Simulation summary

Formula & Space group & Functional & Reflectance (450 nm) [%] & Reflectance (550 nm) [%] & Reflectance (633 nm) [%] & Reflectance (650 nm) [%] \\
\hline
trigonal Nb$_2$Se$_3$ (niobium selenide) & P3m1 & r²SCAN+rVV10 & 43 & 38 & 38 & 38 \\
rhombohedral Sr-Au-In compound Sr$_3$Au$_2$In$_7$ & R$\bar{3}$m & DFT (r2SCAN) & 58 & 65 & 70 & 70 \\
hexagonal Ca-Ag-Al compound CaAg$_4$Al$_6$ & P$\bar{6}$m2 & DFT (r2SCAN) & 65 & 64 & 69 & 69 \\
hexagonal Ag-Au compound Ag$_7$Au$_2$ & P$\bar{6}$2m & DFT (r2SCAN) & 75 & 92 & 94 & 94 \\
hexagonal Hf$_6$NiTe$_2$ (hafnium nickel telluride) & P$\bar{6}$2m & DFT (r2SCAN) & 46 & 48 & 53 & 56 \\
monoclinic La$_3$Ag$_4$Si$_2$ (lanthanum silver silicide) & C2/m & DFT (r2SCAN) & 46 & 47 & 52 & 53 \\
Mg2InSn & P4/mmm & DFT (r2SCAN) & 76 & 80 & 72 & 70 \\
Pd3Au3In & R-3m & DFT (r2SCAN) & 50 & 59 & 63 & 64 \\
Ag9Zn2Al & P4/mmm & DFT (r2SCAN) & 72 & 77 & 81 & 84 \\
hexagonal tantalum(IV) selenide & P6$_3$mc & r²SCAN+rVV10 & 21 & 34 & 50 & 52 \\
tetragonal Y-Cu-In-Ga compound Y$_2$Cu$_4$InGa$_3$ & P$\bar{4}$m2 & DFT (r2SCAN) & 44 & 45 & 63 & 67 \\
orthorhombic Sc-Hf-Ag compound ScHfAg & Cmcm & DFT (r2SCAN) & 55 & 53 & 54 & 53 \\
HfNb5C6 & C2/m & DFT (r2SCAN) & 32 & 36 & 46 & 47 \\
rhombohedral Ca-Pd-Ag compound Ca$_3$Pd$_7$Ag$_2$ & R$\bar{3}$m & DFT (r2SCAN) & 52 & 60 & 63 & 63 \\
orthorhombic Ca$_2$NiSi (calcium nickel silicide) & Amm2 & DFT (r2SCAN) & 34 & 40 & 48 & 48 \\
hexagonal Nb$_4$InC$_3$ (niobium indium carbide) & P6$_3$/mmc & DFT (r2SCAN) & 57 & 60 & 57 & 56 \\